DFT results

Compound	Symmetry	Case	Functional	Remark	Result
OsSi	Pm-3m, No. 221	freestanding [110]-oriented nanowire, 0.79 nm in diameter,, 16 atoms per repeat, as Os8Si8, 300 K, current along the wire	PBEsol on rescaled r2SCAN geometries	not checked against measurements	ballistic quantum conductance at ΔEF = -0.2 eV 7.62 G₀; ballistic quantum conductance at ΔEF = -0.1 eV 6.67 G₀; ballistic quantum conductance at ΔEF = +0.1 eV 5.71 G₀; ballistic quantum conductance at ΔEF = +0.2 eV 5.30 G₀
Al3Hf	I4/mmm, No. 139	freestanding [001]-oriented nanowire, 0.77 nm in diameter,, D022 structure, 24 atoms per repeat, as Al18Hf6, 300 K, current along the wire	RPBE on rescaled r2SCAN geometries	not checked against measurements; partly reconstructed from the ideal cut; functionals differ widely on its moments; its moments gain little, and may vanish with more k-points; very sensitive to the Fermi level	G_ball 2.50 G₀; ballistic electrical conductance divided by cross-section area 0.410 ×10¹⁵ S/m²; ballistic conductance per unit area normalised by its bulk value 0.886; conductivity ratio σ/σ_bulk assuming equal, constant relaxation times 0.335